Computed values

- O-precovered Ru(0001) (0.25 ML, hcp sites, 2×2), surface Ru atom (bonded to O and 9 Ru, and to Br of the adsorbate; 1.1 Å below the adsorbate-free surface's top heavy atom; one of 3 alike) beside adsorbed atomic Br, surface coverage 0.99 nm⁻²: r²SCAN+rVV10 d(Ru–O) 2.01 Å, smallest bonded Ru–Ru distance 2.59 Å, Ru-Ru bond length (max) 2.83 Å, interatomic distance of the Ru-Br bond (substrate to adsorbate) 2.60 Å